DFT results

Formula & Symmetry & Method & Result & experiment \\
\hline
fcc Ir & Fm-3m & OFR2 & bulk modulus 384 GPa & bulk modulus = 355 GPa (fcc) \\
tetragonal cerium dicarbide & - & vdW-DF3-opt2 & net moment 0.00 μB/atom & - \\